DFT results

When the point defect V_Zr⁰ in Mg2ZrO4 [No. 74] (28 atoms/cell) is calculated with GGA-PBEsol, the total magnetic moment per cell is 4 μB and the highest spin magnetic moment among all atomic sites is 0.611 μB. We ran GGA-PBE on the point defect Sb_Te in BaCd2CTe [No. 156] (1 of 6 replaced) (remark: doubtful: the moment doesn't fit the electron count, so bands are partly filled on this k-mesh) and found that its total magnetic moment per cell is 0.555 μB and its highest spin magnetic moment among all atomic sites is 0.062 μB. When Bi substituting for Te in wurtzite ZnTe [P63mc] (1 in 18) is calculated with GGA-PBEsol (remark: doubtful), the total magnetic moment per cell is 0.470 μB and the highest spin magnetic moment among all atomic sites is 0.049 μB. When a neutral Sb-on-Se antisite (next to 1 Bi and 5 Sb) in a sheet of BiSb3Se2Te4 (20-atom cell) is calculated with HSEsol (remark: doubtful), the total magnetic moment per cell is 0.500 μB and the highest spin magnetic moment among all atomic sites is 0.077 μB. When a neutral N interstitial in Al6P5N [P31m] (36-atom cell) is calculated with PBE+D3(BJ), the total magnetic moment per cell is 1 μB and the highest spin magnetic moment among all atomic sites is 0.106 μB. We ran r²SCAN on the point defect Hg_Al (site 7 of 7) in Al7P2As5 [No. 160] (1 of 28 replaced) (remark: doubtful: the moment doesn't fit the electron count, so bands are partly filled on this k-mesh) and found that its total magnetic moment per cell is 0.556 μB and its highest spin magnetic moment among all atomic sites is 0.073 μB. We ran GGA-PBE on the point defect Li_i⁰ in NiO [No. 166] (28 atoms/cell) (remark: doubtful: the moment doesn't fit the electron count, so bands are partly filled on this k-mesh) and found that its total magnetic moment per cell is 0.812 μB and its highest spin magnetic moment among all atomic sites is 1.312 μB. When the point defect F_i⁰ in ordered Ge0.25Si0.75 [No. 5] (24 atoms/cell) is calculated with HSEsol (remark: doubtful), the total magnetic moment per cell is 0.239 μB and the highest spin magnetic moment among all atomic sites is 0.036 μB. When the point defect V_Ga⁰ in ordered In1.5Ga0.5O3 [No. 146] (40 atoms/cell) is calculated with WC, the total magnetic moment per cell is 3 μB and the highest spin magnetic moment among all atomic sites is 0.389 μB. When the point defect Ga_Pb in macedonite (PbTiO3) (25% Ga doping) is calculated with DFT-LDA, the total magnetic moment per cell is 0.969 μB and the highest spin magnetic moment among all atomic sites is 0.281 μB. When the point defect H_i⁰ in CaPbMo2O8 [No. 82] (24 atoms/cell) is calculated with GGA-PBE, the total magnetic moment per cell is 1 μB and the highest spin magnetic moment among all atomic sites is 0.872 μB. We ran GGA-PBE on the point defect V_O⁰ (next to 1 Mn and 2 Si) in MnSiO4 [No. 65] (36 atoms/cell) (remark: doubtful: the moment doesn't fit the electron count, so bands are partly filled on this k-mesh) and found that its total magnetic moment per cell is 0.806 μB and its highest spin magnetic moment among all atomic sites is 2.917 μB.